DFT results

Q: What does rev-vdW-DF2//r2SCAN+rVV10 give for the reaction Hf* + 4 F* + 4 H2(g) → HfH4(g) + 4 HF(g) at the added Hf atom (originally bonded to 6 F) on HfF4(100) with one added HfF4 unit (1.52 nm² cell) (remark: r2SCAN+rVV10 missed its lab check on which materials etch)?
A: The energy of the overall reaction per atom removed is 10.80 eV.

Task: estimate the RPBE//r2SCAN+rVV10 result for the etch reaction SnF4(s) + Hacnac(g) → SnF3(acnac)(g) + HF(g) (acnac = 4-iminopent-2-en-2-olate) of bulk SnF4 (I4/mmm) (remark: only r2SCAN+rVV10 has a lab check's verdict).
Answer: energy of the overall reaction per atom removed -0.01 eV

Q: What does rev-vdW-DF2//r2SCAN+rVV10 give for the etch reaction AgCl(s) + HCOOH(g) → Ag(HCOO)(g) + HCl(g) of AgCl bulk (Fm-3m) (remark: only r2SCAN+rVV10 has a lab check's verdict)?
A: The energy of the overall reaction per atom removed is 2.61 eV.

Task: estimate the RPBE//r2SCAN+rVV10 result for the reaction Ga* + 3 F* + 3 CH3SH(g) → Ga vacancy + Ga(SCH3)3(g) + 3 HF(g) at a top Ga atom (originally bonded to 5 F) on GaF₃(011̄2) at its fivefold site (A = 2.01 nm² per surface cell) (remark: r2SCAN+rVV10 missed its lab check on which materials etch).
Answer: energy of the overall reaction per atom removed 1.99 eV

Task: estimate the ωB97M-V//r2SCAN+rVV10 result for the reaction Hf* + 4 F* + 3 HNMe2(g) → Hf vacancy + HfF(NMe2)3(g) + 3 HF(g) at a top Hf atom (originally bonded to 6 F) on HfF₄ (amorphous) (A = 1.39 nm² per surface cell) (remark: r2SCAN+rVV10 missed its lab check on which materials etch; one site of one small amorphous model).
Answer: energy of the overall reaction per atom removed 6.48 eV

Q: What does rev-vdW-DF2//r2SCAN+rVV10 give for the etch reaction PbF2(s) + 2 HBr(g) → PbBr2(g) + 2 HF(g) of PbF₂ bulk (Fm-3m) (remark: only r2SCAN+rVV10 has a lab check's verdict)?
A: The energy of the overall reaction per atom removed is 1.14 eV.

Task: estimate the ωB97M-V//r2SCAN+rVV10 result for the etch reaction ScF3(s) + N2H4(g) → ScF3(N2H4)(g) of bulk ScF3 (Pm-3m) (remark: only r2SCAN+rVV10 has a lab check's verdict).
Answer: energy of the overall reaction per atom removed 2.27 eV